Q: What does harmonic transition-state theory on rev-vdW-DF2 give for Ru(acac)(CO)2(ads) → Ru(acac)(CO)(ads) + CO(ads) on Ru(0001) (acac: acetylacetonate) (remark: this method missed its lab check on barriers; a ligand is bound by another atom than usual)?
A: The decadic logarithm of the forward rate coefficient in s⁻¹ at 200 °C is 10.6, the decadic logarithm of the forward rate coefficient in s⁻¹ at 300 °C is 11.3 and the decadic logarithm of the forward rate coefficient in s⁻¹ at 400 °C is 11.9.

Task: estimate the harmonic transition-state theory on rev-vdW-DF2 result for the bond scission of adsorbed RhO2 that gives RhO* and O* on rhodium (100) (remark: this method missed its lab check on barriers).
Answer: decadic logarithm of the forward rate coefficient in s⁻¹ at 200 °C 8.2, decadic logarithm of the forward rate coefficient in s⁻¹ at 300 °C 9.1, decadic logarithm of the forward rate coefficient in s⁻¹ at 400 °C 9.7 and log10 kb (s⁻¹ per site, unit coverages) at 300 °C 9.4

Q: What does harmonic transition-state theory on r²SCAN+rVV10//rev-vdW-DF2 give for H2O2* → OOH* + H* on Ir(111) already carrying 7.8 × 10¹⁴ Cl adatoms/cm² (supercell area of 1.03 nm²) (remark: the same calculation in rev-vdW-DF2 missed its lab check on clean surfaces' barriers; the layer rearranges into a higher form than its reference, and a lower one may exist; the search may have missed a lower arrangement of the layer; may be too fast, as any rise to the separated fragments isn't counted; a reactant or product has no intact minimum)?
A: The decadic logarithm of the forward rate coefficient in s⁻¹ at 200 °C is 2.8, the decadic logarithm of the forward rate coefficient in s⁻¹ at 300 °C is 4.6, the decadic logarithm of the forward rate coefficient in s⁻¹ at 400 °C is 5.9 and the log10(reaction probability per collision from the gas) at 300 °C, site blocking by the layer ignored is -5.9.

Q: What does harmonic transition-state theory on rev-vdW-DF2 give for the CH3NH2* → CH3NH* + H* step on a η2-CuAl(001) slab with Al/Cu termination, Miller indices referred to axes b < c < a (remark: this method missed its lab check on barriers)?
A: The decadic logarithm of the forward rate coefficient in s⁻¹ at 200 °C is 4.6, the decadic logarithm of the forward rate coefficient in s⁻¹ at 300 °C is 6.1, the decadic logarithm of the forward rate coefficient in s⁻¹ at 400 °C is 7.1, the log10 kb (s⁻¹ per site, unit coverages) at 300 °C is 3.4 and the log10 γ at 300 °C, γ = reaction probability per gas-surface collision is -0.1.

Task: estimate the harmonic transition-state theory on rev-vdW-DF2 result for the reaction Al(dmap)I2* → Al(dmap)I* + I* on Al/Ni-terminated NiAl(110) (dmap: 1-dimethylamino-2-propoxide) (remark: this method missed its lab check on barriers; a bond is so stretched that an adsorbate may be little more than its pieces; the barrier may be too low, as DFT didn't follow the whole path).
Answer: decadic logarithm of the forward rate coefficient in s⁻¹ at 200 °C 11.9, decadic logarithm of the forward rate coefficient in s⁻¹ at 300 °C 12.0 and decadic logarithm of the forward rate coefficient in s⁻¹ at 400 °C 12.1

Q: What does harmonic transition-state theory on r²SCAN+rVV10//rev-vdW-DF2 give for surface Al(CH3)3 splitting into Al(CH3)2 and CH3, all adsorbed, on Al/Co-terminated CoAl(110) precovered with 6.6 CH3 per nm² (supercell area of 0.91 nm²) (remark: the same calculation in rev-vdW-DF2 missed its lab check on clean surfaces' barriers; the layer rearranges into a higher form than its reference, and a lower one may exist; only an estimate, as no saddle converged; the slab's lower magnetic state isn't used; DFT didn't follow the whole path)?
A: The decadic logarithm of the forward rate coefficient in s⁻¹ at 200 °C is -5.9, the decadic logarithm of the forward rate coefficient in s⁻¹ at 300 °C is -3.2, the decadic logarithm of the forward rate coefficient in s⁻¹ at 400 °C is -1.3 and the log10(reaction probability per collision from the gas) at 300 °C, site blocking by the layer ignored is -15.5.

Q: What does harmonic transition-state theory on r²SCAN+rVV10//rev-vdW-DF2 give for MoO2I2* → MoO2I* + I* on Mo(321) already carrying 16.2 × 10¹⁴ B adatoms/cm² (supercell area of 1.11 nm²) (remark: the same calculation in rev-vdW-DF2 missed its lab check on clean surfaces' barriers; it may split as it lands; the search may have missed a lower arrangement of the layer; no saddle was found on the path; may be too fast, as any rise to the separated fragments isn't counted)?
A: The decadic logarithm of the forward rate coefficient in s⁻¹ at 200 °C is 11.1, the decadic logarithm of the forward rate coefficient in s⁻¹ at 300 °C is 11.6 and the decadic logarithm of the forward rate coefficient in s⁻¹ at 400 °C is 12.0.

Task: estimate the harmonic transition-state theory on optB88-vdW//rev-vdW-DF2 result for the surface reaction Al(CH3)2Cl* → Al(CH3)Cl* + CH3* on θ-phase CuAl2(101) (Al/Cu termination) (remark: the same calculation in rev-vdW-DF2 missed its lab check on barriers).
Answer: decadic logarithm of the forward rate coefficient in s⁻¹ at 200 °C 7.7, decadic logarithm of the forward rate coefficient in s⁻¹ at 300 °C 8.5, decadic logarithm of the forward rate coefficient in s⁻¹ at 400 °C 9.1, log10 kb (s⁻¹ per site, unit coverages) at 300 °C 8.9 and log10 γ at 300 °C, γ = reaction probability per gas-surface collision 0.0

Task: estimate the harmonic transition-state theory on r²SCAN+rVV10//rev-vdW-DF2 result for the reaction Ni(CH2CHCH2)2* → Ni(CH2CHCH2)(CH2CHCH)* + H* on Ni-terminated δ-Ni2Si(100) (axes b < a < c) precovered with 2.9 CH2CHCH2 per nm² (1.05 nm² cell) (remark: the same calculation in rev-vdW-DF2 missed its lab check on clean surfaces' barriers; the layer rearranges into a higher form than its reference, and a lower one may exist; may be too fast, as any rise to the separated fragments isn't counted).
Answer: decadic logarithm of the forward rate coefficient in s⁻¹ at 200 °C 6.1, decadic logarithm of the forward rate coefficient in s⁻¹ at 300 °C 7.1, decadic logarithm of the forward rate coefficient in s⁻¹ at 400 °C 7.8 and log10(reaction probability per collision from the gas) at 300 °C, site blocking by the layer ignored -2.4

Q: What does harmonic transition-state theory on RPBE//rev-vdW-DF2 give for the reaction SiH2I2* → SiH2I* + I* on Si-terminated C54-TiSi2(111) precovered with 15.4 F per nm² (1.36 nm² cell) (remark: the surface itself rearranges; the layer rearranges into a lower form than its reference; the layer has a lower arrangement that the search missed; counts from the reactant's rearranged layer; the top may be too high, as its layer is in a higher form than the reactant's; may include a further rebuilding of the surface; the reactant is unbound in this method, so this means little)?
A: The decadic logarithm of the forward rate coefficient in s⁻¹ at 200 °C is -19.6, the decadic logarithm of the forward rate coefficient in s⁻¹ at 300 °C is -14.0 and the decadic logarithm of the forward rate coefficient in s⁻¹ at 400 °C is -10.1.

Q: What does harmonic transition-state theory on rev-vdW-DF2 give for the reaction MoH2Cp2* → MoH2(cyclo[CCHCHCHCH])(Cp)* + H* on Si-terminated tetragonal MoSi2(112) precovered with 3.0 (Cp) per nm² (supercell area of 1.65 nm²) (remark: this method missed its lab check on clean surfaces' barriers; the search may have missed a lower arrangement of the layer; may be too fast, as any rise to the separated fragments isn't counted)?
A: The decadic logarithm of the forward rate coefficient in s⁻¹ at 200 °C is -0.1, the decadic logarithm of the forward rate coefficient in s⁻¹ at 300 °C is 2.1, the decadic logarithm of the forward rate coefficient in s⁻¹ at 400 °C is 3.6 and the log10(reaction probability per collision from the gas) at 300 °C, site blocking by the layer ignored is -8.7.

Task: estimate the harmonic transition-state theory on optB88-vdW//rev-vdW-DF2 result for the reaction Al(N(CH3)2)3* + ZrBr4* → Al(N(CH3)2)3Br* + ZrBr3* on Al-terminated D023-ZrAl3(110) (remark: the same calculation in rev-vdW-DF2 missed its lab check on barriers).
Answer: log10 of the site-normalized forward rate constant in s⁻¹ at unit coverages, 200 °C -0.4, log10 of the site-normalized forward rate constant in s⁻¹ at unit coverages, 300 °C 2.0, log10 of the site-normalized forward rate constant in s⁻¹ at unit coverages, 400 °C 3.7 and log10 kb (s⁻¹ per site, unit coverages) at 300 °C 9.7

Task: estimate the harmonic transition-state theory on rev-vdW-DF2 result for the dissociation of adsorbed SiH3N(CH3)2 into adsorbed N(CH3)2 and SiH3 on the Ni/Si-terminated NiSi(111) surface bearing 1.7 CH2CHCH2 per nm² (supercell area of 1.16 nm²) (remark: this method missed its lab check on clean surfaces' barriers; an adsorbed state may be short-lived; may be too fast, as any rise to the separated fragments isn't counted).
Answer: decadic logarithm of the forward rate coefficient in s⁻¹ at 200 °C 11.2, decadic logarithm of the forward rate coefficient in s⁻¹ at 300 °C 11.5 and decadic logarithm of the forward rate coefficient in s⁻¹ at 400 °C 11.8

Task: estimate the harmonic transition-state theory on r²SCAN+rVV10//rev-vdW-DF2 result for the bond-breaking step that turns adsorbed RuO3 into adsorbed RuO2 plus oxygen adatom on Al/Ru-terminated RuAl(110) (remark: the same calculation in rev-vdW-DF2 missed its lab check on barriers; the barrier may be far too high, as the top wasn't joined to the reactant; no saddle, as the path falls straight to the products; the slab's lower magnetic state isn't used).
Answer: decadic logarithm of the forward rate coefficient in s⁻¹ at 200 °C 11.4, decadic logarithm of the forward rate coefficient in s⁻¹ at 300 °C 11.5, decadic logarithm of the forward rate coefficient in s⁻¹ at 400 °C 11.6, log10 kb (s⁻¹ per site, unit coverages) at 300 °C 4.3 and log10 γ at 300 °C, γ = reaction probability per gas-surface collision 0.0